First-principles data

At the RPA@PBEsol level, Ti3Ir in P4/mmm (remark: doubtful: it includes the strain energy of another functional's geometry) shows an E_form of -0.51 eV/atom. According to r²SCAN, UIrGa5 in P4/mmm (+1% uniaxial strain along [100]) has a length of lattice vector c of 6.652 Å, a density ρ of 10.36 g/cm³, an average nearest-neighbor distance of 2.656 Å, a shortest U nearest-neighbour distance of 2.927 Å, a largest U–ligand distance in the first coordination shell of 3.326 Å and a ⟨ε_⊥⟩ of -0.189 %. Measurements on unstrained UIrGa5 (HoCoGa5 type, P4/mmm) find a = 4.317, c = 6.745 Å (diffraction). According to r2SCAN+rVV10, AuPd₂SnBi in P3m1, trigonal has a density of states within about 0.2 eV of the Fermi energy of 0.452 states/eV per atom. At the HSE06 level, LaZrPd₆ in P4/mmm, tetragonal (remark: doubtful: it includes the strain energy of another functional's geometry) shows an E_form of -1.01 eV/atom. According to PET-OMat-S (machine-learned potential), BaCo₂Si₂ in I4/mmm, tetragonal has a single-crystal elastic constant C44 of 52.33 GPa, a Poisson's ratio (Hill) of 0.233, a longitudinal wave velocity of the polycrystalline aggregate of 5.075 km/s, a polycrystalline shear wave velocity of 2.996 km/s and a θ_D from elastic constants of 370.1 K. According to LDA, Zn₃Sb₂ in C2/m, monoclinic ((010)-plane biaxial strain: -1.2%) has an average volume per atom of 22.8 A^3/atom. According to PET-OMat-S+D3(BJ) (machine-learned potential), Cd₅Hg₂STe₆ in Cm, monoclinic has a VRH shear modulus G of 12.74 GPa, a polycrystalline Young's modulus (Hill) of 34.64 GPa, a Poisson's ratio (Hill) of 0.359, a longitudinal wave velocity of the polycrystalline aggregate of 3.040 km/s, a polycrystalline shear wave velocity of 1.425 km/s and a θ_D from elastic constants of 148.5 K. According to LDA, HfNbPtS₆ in P3m1, trigonal has an average volume per atom of 18.7 A^3/atom. According to HSE06, BaMoAsO₆ in P3̄1c, trigonal has a maximum site-projected spin moment of 0.829 Bohr magnetons. According to r²SCAN, Cr₃Mo₃Si₂ in R3̄, rhombohedral (+2% [11̄00] uniaxial strain, lateral dimensions fixed) has a density of states within about 0.4 eV of the Fermi energy of 0.611 states/eV per atom, a ΔE vs. the undeformed cell of 6.828 meV per atom and a stress along the uniaxial loading direction (positive for tension) of 8.346 GPa. At the rev-vdW-DF2 level, COS in R3m, rhombohedral ((101̄0)-plane biaxial strain: +1%) shows an average volume per atom of 21.3 A^3/atom. According to PBEsol, SrPdBi2O6 in R3 (remark: doubtful) has an ε(0) of 33.7. According to r²SCAN, Cd₃Mg₂Te₅ in R3m, rhombohedral ((0001)-plane biaxial strain: +0.8%) has a harmonic mean of the directional hole effective masses of 0.327 m_0, a ΔE vs. the undeformed cell of 0.857 meV per atom and a mean in-plane stress σ_∥ (positive = tensile) of 0.562 GPa. According to Stillinger-Weber (force field), Hg₄ZnSe₄Te in Imm2, orthorhombic ((001)-plane biaxial strain: -2%) has a ΔE vs. the undeformed cell of 4.436 meV per atom and a mean in-plane stress σ_∥ (positive = tensile) of -1.282 GPa. According to PBEsol, Pd₃Co₃Pt₂Ni₂ in P4mm, tetragonal has a density of states within about 0.2 eV of the Fermi energy of 1.280 states/eV per atom, a spin polarisation near the Fermi level of -64.83 % and a maximum site-projected spin moment of 1.917 Bohr magnetons. At the HSE06 level, BaSrTl4S4 in P2/m shows a theoretical E_gap of 2.09 eV.